Calculated properties

IrPt3Si4 (Pm), neutral Si-on-Pt antisite (site 3 of 3), 32-atom cell, from the pure elements | PBE | defect formation energy: 2.97 eV
CCoTS (Cu₂CoSnS₄) (I4̄2m), neutral Sn self-interstitial, 32-atom host supercell, chemical potentials taken from the elemental phases | MACE-MPA-0 (machine-learned potential) | defect formation energy: 1.87 eV
cuprite-type Ag2O (Pn-3m), neutral O vacancy, 48-atom cell, Ag-rich | PET-OMAD-S (machine-learned potential) | defect formation energy: 0.36 eV
caesium hexafluorohafnate (Cs₂HfF₆) (P3̄), neutral missing Cs atom, 27-atom host supercell, chemical potentials taken from the elemental phases | revPBE (remark: doubtful: it includes the strain energy of another functional's geometry) | defect formation energy: 6.51 eV
InGa₂Sb₃ (P3m1), neutral missing Ga atom (site 2 of 2), 24-atom host supercell, chemical potentials taken from the elemental phases | PET-OMAD-S+D3(BJ) (machine-learned potential) | defect formation energy: 1.97 eV
InAl₂BP₄ (P3m1), neutral missing Al atom (site 2 of 2), 32-atom host supercell, chemical potentials taken from the elemental phases | PET-OMat-S+D3(BJ) (machine-learned potential) | defect formation energy: 3.80 eV
HfTaSe4 (P-3m1), neutral Hf-on-Ta antisite, 24-atom cell, from the pure elements | r2SCAN+rVV10 (remark: doubtful: it includes the strain energy of another functional's geometry) | defect formation energy: -1.91 eV
strontium titanium oxide (SrTiO₃) (Amm2), neutral missing Sr atom, 30-atom host supercell, chemical potentials taken from the elemental phases | PBE | defect formation energy: 8.42 eV
carborundum (SiC) (P6₃mc), neutral Si-on-C antisite (site 1 of 2), in-plane strain: +3.6% biaxial, plane: (0001), cell size: 32 atoms, μ_Si at the Si-rich limit | revPBE (remark: doubtful: it includes the strain energy of another functional's geometry) | defect formation energy: 3.21 eV
InAlAsSb (Pmm2), neutral As-on-In antisite, 32-atom host supercell, chemical potentials taken from the elemental phases | PBE | defect formation energy: 1.20 eV
WSSe, neutral S-on-W antisite in a sheet, 36-atom cell, from the pure elements | PBEsol (remark: doubtful: it includes the strain energy of another functional's geometry) | defect formation energy: 5.69 eV
B2 ZrRu (Pm3̄m), neutral Ru-on-Zr antisite, in the zirconium-rich limit, using a cell of 32 atoms | MACE-MPA-0 (machine-learned potential) | defect formation energy: 4.16 eV
Al5InN6 (P2/m), neutral N vacancy (site 3 of 4), 24-atom cell, from the pure elements | PBEsol | defect formation energy: 4.17 eV
ordered Sc₀.₅Al₀.₅N (C2/m), neutral Al-on-Sc antisite (site 1 of 2), 24-atom host supercell, chemical potentials taken from the elemental phases | LDA (remark: doubtful: it includes the strain energy of another functional's geometry) | defect formation energy: 1.72 eV
VW₄Ge₃Si₇ (Cm), neutral missing W atom (site 3 of 4), 30-atom host supercell, chemical potentials taken from the elemental phases | LDA (remark: doubtful: it includes the strain energy of another functional's geometry) | defect formation energy: 3.25 eV
hexagonal diamond elemental silicon (P6₃/mmc), neutral lattice vacancy, 36-atom host supercell, chemical potentials taken from the elemental phases | PET-OMat-S (machine-learned potential) | defect formation energy: 3.64 eV [experimental value: Si (Fd-3m): vacancy formation energy 3.95 eV (single crystal, from unified metal diffusion and crystal growth defect data)]
BaCaNb2O6 (Amm2), neutral O interstitial, 30-atom cell, from the pure elements | PBE | defect formation energy: -1.95 eV
W3MoSe4Te4 (P3m1), neutral Te vacancy (site 4 of 4), 36-atom cell, from the pure elements | MACE-MPA-0 (machine-learned potential) (remark: doubtful: it includes the strain energy of another functional's geometry) | defect formation energy: 1.74 eV
WMo₂TiSe₈ (P6̄m2), neutral Ti-on-Mo antisite, 36-atom host supercell, chemical potentials taken from the elemental phases | PBE+D3(BJ) | defect formation energy: -0.41 eV
Ge₅Si₇ (P3m1), neutral missing Si atom (site 4 of 7), in the silicon-rich limit, using a cell of 48 atoms | PW91 (remark: doubtful: it includes the strain energy of another functional's geometry) | defect formation energy: 2.96 eV
Sc₅Ta₅Ge₆ (Pm), neutral missing Ge atom (site 1 of 6), 32-atom host supercell, chemical potentials taken from the elemental phases | r²SCAN | defect formation energy: 3.59 eV
Ti₂ZrCN₂ (I4mm), neutral missing Ti atom (next to 4 C and 2 N), 30-atom host supercell, chemical potentials taken from the elemental phases | r²SCAN | defect formation energy: 5.57 eV
AuAg₇ (Pmm2), neutral missing Au atom, in the silver-rich limit, using a cell of 32 atoms | PBE (remark: doubtful: it includes the strain energy of another functional's geometry) | defect formation energy: 0.95 eV
LaYO3 (P3m1), neutral Li interstitial, 30-atom cell, from the pure elements | SevenNet-0 (machine-learned potential) | defect formation energy: 0.63 eV